DFT results

r²SCAN+rVV10 run on Na₂PdCl₅ (C2/m, no. 12) finished: mass per unit volume = 2.76 g/cm3, cohesive energy per atom = 3.04 eV/atom, electronic density of states at the Fermi level N(EF) = 0.07 per eV per atom
r²SCAN with spin-orbit coupling run on SbC2H2I3 (R-3m) finished: electronic band gap (r2SCAN meta-GGA, SOC included) = 0.17 eV, r2SCAN topological gap = 0.17 eV
r2SCAN run on VCoB (Pnma, no. 62) finished: mass per unit volume = 7.16 g/cm3, energy relative to competing phases = 103 meV/atom, cohesive energy per atom = 5.70 eV/atom, electronic density of states at the Fermi level N(EF) = 0.76 per eV per atom
r²SCAN+rVV10 run on SrCaPd₁₀H (Cmmm, no. 65) finished: net spin moment = 0.00 Bohr magnetons per atom
anisotropic Eliashberg theory in r²SCAN run on Rh₃In₂Se₂ (R3̄m, no. 166) finished: superconducting transition temperature from anisotropic Eliashberg theory with the r2SCAN functional = 1.1 K
r2SCAN run on NiCr2Se2S2 (C2/m) finished: mass per unit volume = 5.14 g/cm3, cohesive energy per atom = 4.02 eV/atom
r²SCAN+D4 run on HfGeTe (P4/nmm, no. 129) finished: net spin moment = 0.00 Bohr magnetons per atom
HSE06+D3 run on CuIn3S5 (C222) finished: calculated bandgap = 1.49 eV
r2SCAN run on TcGe (P2₁3, no. 198) finished: net spin moment = 0.00 Bohr magnetons per atom
PBEsol run on Rb4AgPbBi2 (Pma2) finished: calculated bandgap = 0.00 eV
an independent-particle absorption spectrum (r²SCAN, shifted to HSE06's gap) run on K₄ZrSe₄ (P4̄3m, no. 215) finished: birefringence at a wavelength of 589 nm = 0.000, real refractive index (589 nm) = 2.13, calculated absorption onset relative to the band gap = 0.10 eV
r²SCAN+rVV10 run on Tl₃MoO₄(HTeO₃)·2H₂O (P1, no. 1) finished: mass per unit volume = 5.83 g/cm3, energy relative to competing phases = 54 meV/atom, cohesive energy per atom = 4.02 eV/atom
r2SCAN run on TaWC₂ (P6₃/mmc, no. 194) finished: ΔEf = -0.24 eV/atom
r²SCAN, of the electrons alone, at long wavelengths run on ordered K₂.₅Na₀.₅OCl (Amm2, no. 38) finished: linear birefringence = 0.005, refr. index = 1.613
HSE06 run on Ba(N3)2 (R-3m) finished: calculated minimum vertical gap between the valence and conduction bands = 5.27 eV
PBEsol run on BaPd₂Al₂ (P4/nmm, no. 129), wavelength: 532, thickness: 10 finished: lowest plasma energy Ep over electric-field directions = 3.30 eV, optical reflectance for 532 nm light = 67 %, localised surface plasmon Q factor (−ε1/ε2) for 532 nm light = 1.04, CIE L* = 85, CIELAB red–green component = -6, b* color value (+ yellow, − blue) = 18